According to r2SCAN, an O atom (bonded to 3 In and 1 Ga; 3.15 Å from the defect) at interstitial H (charge +1; as a hydroxyl; nearest metals In at 2.7 Å, In at 2.7 Å, Ga at 2.9 Å, In at 3.6 Å and Ga at 4.0 Å) in low-density amorphous InGaZnO₄ (5.53 g/cm³) (remark: not checked against measurements; a learned potential made the glass; without the cell's charged background, about 0.2 eV higher per unit of positive charge; with the core hole its sign may differ) has an initial-state O 1s binding energy relative to the average for oxygen in the defect-free film of 0.02 eV and an initial-state O 1s core-level binding energy shift relative to the same atom in the defect-free structure of -0.07 eV.